Computed values

* Hf2N2Se [Immm, #71]: derived from evGW0 from r²SCAN and from G₀W₀@r²SCAN band gap increase from G0W0 to evGW0 0.12 eV